Calculations on the ScGa2/c-BN(001) interface with r2SCAN with HSE06 band edges (remark: this method failed its lab check) yield an n-type Schottky barrier of 3.08 eV and a p-type Schottky barrier of 2.70 eV. Calculations on a-Hf0.7Si0.3O2 on a 4H-SiC substrate with r2SCAN (remark: a learned potential made the glass) yield a dielectric film density of 6.655 g cm⁻³ and an electronic contribution to the insulator's dielectric constant of 3.374. Calculations on Sb(0001) on Ti2N(111) (anti-rutile structure) with r2SCAN+rVV10 (remark: this method failed its lab check) yield a work of separation of 1.36 J m⁻², a min(W_sep, 2γ_metal) of 0.60 J m⁻² and an equilibrium contact angle of 0 deg. Calculations on largely disordered Tl3Ir/a-HfO2, with 4.5 O/nm² at the interface with r2SCAN (remark: a learned potential made the glass; this method failed its lab check) yield a WF_eff of 4.979 eV. Calculations on the Si0.09375Ge0.90625/Si0.25Ge0.75 interface, strained to Ge (001) with HSE06 with spin–orbit coupling yield a band offset CBM(Si0.25Ge0.75) − CBM(Si0.09375Ge0.90625) of -0.080 eV, a band offset VBM(Si0.09375Ge0.90625) − VBM(Si0.25Ge0.75) of 0.091 eV, a computed E_g(Si0.09375Ge0.90625) of 0.776 eV and a computed E_g(Si0.25Ge0.75) of 0.788 eV. With r2SCAN+rVV10 with HSE06 band edges, we obtain for the interface between Au(001) and ZrSiO4(101) (zircon structure) an n-type Schottky barrier of 3.77 eV. With r2SCAN, we obtain for the CoSi/Ga2AsP(001) interface an interface energy of 1.84 J m⁻². Calculations on a cubic Ir(110)/orthorhombic LaCrO3(001) Schottky contact with r2SCAN+rVV10 with HSE06 band edges (remark: this method failed a lab check: a barrier's change between two metals on one substrate) yield an n-type Schottky barrier of 2.43 eV and a p-type Schottky barrier of 1.97 eV. Calculations on crystalline IrNb/a-Al2O3, with 4.5 O/nm² at the interface with r2SCAN with HSE06 band edges (remark: a learned potential made the glass; doubtful) yield a p-type Schottky barrier of 3.627 eV. With r2SCAN+rVV10 with HSE06 band edges, we obtain for Fm-3m K2PtCl6(111) on P-3m1 MgAl2C2(0001) a band offset VBM(K2PtCl6) − VBM(MgAl2C2) of -2.03 eV and a band offset CBM(K2PtCl6) − CBM(MgAl2C2) of -1.63 eV. With r2SCAN+rVV10, we obtain for cubic SrF2(111) on a cubic Fe(111) substrate (remark: this method missed its lab check) a film k-value (static, out-of-plane) of 6.39. Calculations on Hg0.625Cd0.375Se0.9375Te0.0625/MgSe0.4375Te0.5625 on GaSb(001) with HSE06 with spin–orbit coupling yield a band offset CBM(MgSe0.4375Te0.5625) − CBM(Hg0.625Cd0.375Se0.9375Te0.0625) of 2.164 eV, a band offset VBM(Hg0.625Cd0.375Se0.9375Te0.0625) − VBM(MgSe0.4375Te0.5625) of 0.414 eV, a computed E_g(Hg0.625Cd0.375Se0.9375Te0.0625) of 0.236 eV and a computed E_g(MgSe0.4375Te0.5625) of 2.814 eV. Calculations on Ir(001) on ZrO2-ended BaZrO3(001) (cubic perovskite structure) with r2SCAN+rVV10 (remark: this method failed a lab check: a work of adhesion's change between two substrates) yield a work of separation of 1.88 J m⁻², a min(W_sep, 2γ_metal) of 1.88 J m⁻² and an equilibrium contact angle of 118 deg. Calculations on largely disordered PbW/a-HfO2, with 7 O/nm² at the interface with r2SCAN with HSE06 band edges (remark: a learned potential made the glass; doubtful) yield a p-type Schottky barrier of 3.405 eV. With r2SCAN+rVV10, we obtain for the interface between TiAl(101) and TaB(101) (CrB structure) a work of separation of 4.26 J m⁻², a min(W_sep, 2γ_metal) of 4.09 J m⁻², an equilibrium contact angle of 0 deg and an interlayer distance at the interface of 1.70 Å. Calculations on the PtSi/Si(111) interface, with La segregation with r2SCAN with HSE06 band edges (remark: this method failed its lab check) yield an n-type Schottky barrier of 0.54 eV and a p-type Schottky barrier of 0.58 eV. Calculations on Fm-3m ZrO2(111) on Pmn21 Cu2MgSiSe4(110) with r2SCAN+rVV10 yield a work of separation of 0.62 J m⁻², a d_min (film–substrate) of 1.92 Å and an interface dipole of -0.42 eV. With r2SCAN+rVV10, we obtain for Cc Cu2GeSe3(010) on Pnma LaInO3(100) a work of separation of 1.20 J m⁻², a d_min (film–substrate) of 1.83 Å and an interface dipole of 1.35 eV. Calculations on tetragonal AlInP2(112) [zincblende (110)]/tetragonal Ga2AsP(100) [zincblende (110)], coincidence cell 3 with r2SCAN+rVV10 with dielectric-dependent hybrid r2SCAN band edges (remark: not checked against measurements) yield a band offset VBM(AlInP2) − VBM(Ga2AsP) of -0.47 eV and a band offset CBM(AlInP2) − CBM(Ga2AsP) of 0.06 eV. Calculations on the Co/Ge(001) interface with r2SCAN with HSE06 band edges yield an n-type Schottky barrier of 0.53 eV and a p-type Schottky barrier of 0.13 eV. When Co on Ge is measured, the Schottky barrier for electrons is 0.5 eV (300 K, n-type). With HSE06 with spin–orbit coupling, we obtain for the Ge/Al0.8125Ga0.1875P0.875Sb0.125 interface, strained to Ge (110) a band offset VBM(Ge) − VBM(Al0.8125Ga0.1875P0.875Sb0.125) of 1.121 eV, a computed E_g(Ge) of 0.716 eV and a computed E_g(Al0.8125Ga0.1875P0.875Sb0.125) of 1.701 eV. Calculations on C54-TiSi2(311)//Si(111) interface, Bi on Si site (1.3×10¹⁴ atoms/cm²) with r2SCAN (remark: an idealized interface; this method failed its lab check) yield a ΔΦ_Bn (doped − undoped) of -0.11 eV. Calculations on Pmn21 Cu2HgSiSe4(110) on P21/m V2O5(001) with r2SCAN+rVV10 with HSE06 band edges yield a band offset VBM(Cu2HgSiSe4) − VBM(V2O5) of 2.01 eV and a band offset CBM(Cu2HgSiSe4) − CBM(V2O5) of 0.22 eV. With r2SCAN+rVV10 with HSE06 band edges, we obtain for tetragonal BaWO4(001)/hexagonal K3As(10-11) a band offset VBM(BaWO4) − VBM(K3As) of -4.87 eV and a band offset CBM(BaWO4) − CBM(K3As) of 0.62 eV.